Calculated properties

With DD-RSH-CAM with spin-orbit coupling, we obtain for zinc-blende ZnS a computed bandgap energy of 4.05 eV. When it is measured, the band gap is 3.68 eV (zinc blende, direct, bulk).
With hybrid DFT (HSE06), we obtain for wolframite-type indium niobate a static εr of 19.6.
With r²SCAN+rVV10, we obtain for Y2In(10-12) surface [P63/mmc] a surface energy γ of 1.27 J m⁻².
Calculations on barium metaniobate [Pbam] with DFT (r2SCAN) yield a shear modulus G of 61 GPa and an elastic modulus of 158 GPa.
Calculations on CuGaGeS4 [I-4] with hybrid DFT (HSE06) yield a Nv*K* (electrons, HSE06) of 1.1, a HSE06 electron effective mass along the lightest direction of 0.25 m_e, a HSE06 electron effective mass along the heaviest direction of 0.31 m_e, a min[E_CB2(k) − E_CB1(k)] for k near the CBM (HSE06) of 0.90 eV, an assured n-type complexity factor calculated with the HSE06 hybrid functional of 0.9 and an assured HSE06 electron DOS effective mass of 0.25 m_e.
Calculations on CaCu3Zn2 [Cmmm] with DFT (r2SCAN) yield a mean atomic volume of 15.6 Å³/atom.
With r²SCAN with the gap of HSE06, with independent particles, we obtain for Sr4IrO6 [R-3c] an optical constant k of the film at 248 nm of 0.24 and a Re(ñ) of the film at 248 nm of 2.10.
Calculations on Mg2NiIn8(113) surface [P4/mmm] (no spin) with DFT (r2SCAN) yield an electron work function of 3.94 eV.